DFT results

1. a 3-atom Ir cluster on bare monoclinic ZrO2(-111), lowest heaped or upright form: r2SCAN+rVV10 shortest Ir-Ir bond length in the cluster 2.31 Å, shortest bond length to surface O 2.07 Å, overall charge state of the cluster from Bader charge analysis -0.04 e, sum of the Hirshfeld spin moments of the cluster atoms 1.0 μB, cluster adhesion energy referenced to the unrelaxed gas-phase cluster in its supported shape (positive means bound) 6.36 eV